Calculated properties

Task: estimate the r²SCAN+D3(BJ) result for a sheet of HfTaTi2Se8 in C2/m (1 layer).
Answer: electronic density of states near the Fermi level (within about 0.2 eV) 0.380 states/eV per atom

Q: What does PBEsol give for the (110) face of CoCrO4 in Cmcm (d_slab = 8.9 Å)?
A: The electronic density of states near the Fermi level (within about 0.2 eV) is 0.616 states/eV per atom, the DOS spin polarization near EF is -29.71 % and the largest atomic spin magnetic moment is 0.899 Bohr magnetons.

Task: estimate the r²SCAN result for the (11-20) face of Ti3AsSe3 in P6_3/m (d_slab = 9.8 Å).
Answer: electronic density of states near the Fermi level (within about 0.2 eV) 0.538 states/eV per atom

Task: estimate the r²SCAN result for the (110) face of ScAuAg in P4/mmm (d_slab = 5.0 Å).
Answer: electronic density of states near the Fermi level (within about 0.2 eV) 0.896 states/eV per atom

Task: estimate the r²SCAN+SOC result for the (10-11) surface of Pd2CuIn4 in R-3m (3.6 Å film) (remark: doubtful).
Answer: electronic density of states near the Fermi level (within about 0.2 eV) 0.480 states/eV per atom

Q: What does HSE06 give for the (100) face of SrRuIrGa2 in I-4m2 (d_slab = 10.6 Å)?
A: The electronic density of states near the Fermi level (within about 0.2 eV) is 0.409 states/eV per atom.

Q: What does HISS give for ScTa4Fe5 in P4/mmm?
A: The electronic density of states near the Fermi level (within about 0.2 eV) is 0.285 states/eV per atom, the DOS spin polarization near EF is 64.22 % and the largest atomic spin magnetic moment is 2.112 Bohr magnetons.

Task: estimate the HSE06 result for the (101) face of PdNi2Al3 in P4/mmm (d_slab = 11.1 Å).
Answer: electronic density of states near the Fermi level (within about 0.2 eV) 0.331 states/eV per atom

Task: estimate the HSE06 result for the (110) face of Y3NbRu4 in P4/mmm (d_slab = 4.6 Å).
Answer: electronic density of states near the Fermi level (within about 0.2 eV) 0.333 states/eV per atom

Q: What does rev-vdW-DF2 give for a (100) slab of LaSnO (about 10 Å thick, orientation given in the ordered crystal's axes, with lutetium in place of the outermost lanthanum)?
A: The electronic density of states near the Fermi level (within about 0.2 eV) is 0.220 states/eV per atom.

Q: What does r²SCAN+SOC give for the (101) face of Hf4CuP in P4/mcc (d_slab = 4.0 Å)?
A: The electronic density of states near the Fermi level (within about 0.2 eV) is 0.906 states/eV per atom.

Q: What does PBEsol give for the (10-10) face of Ag2V3S6Te in P-62m (d_slab = 4.7 Å)?
A: The electronic density of states near the Fermi level (within about 0.2 eV) is 0.544 states/eV per atom.